First-principles data

r2SCAN gives an O atom (bonded to 1 In and 2 Zn; 2.31 Å from the defect) at an O vacancy (charge +2; the missing O was bonded to 1 In and 1 Ga; nearest metals In at 2.4 Å, Ga at 2.5 Å, In at 3.0 Å, Ga at 3.3 Å and Zn at 3.3 Å) in low-density amorphous InGaZnO4 (4.75 g/cm³) (remark: such values missed their lab check; a learned potential made the glass; includes a lasting rearrangement of the glass) a quadrupole coupling C_Q of ¹⁷O of 4.55 MHz and a field-gradient asymmetry η of 0.56.